Computed values

According to HSE06, Zn2CdBeS4 (Cm) has a calculated widest DOS gap near the Fermi level EF of 3.160 eV and a calculated energy of the lowest unoccupied state relative to the highest occupied state of 3.160 eV.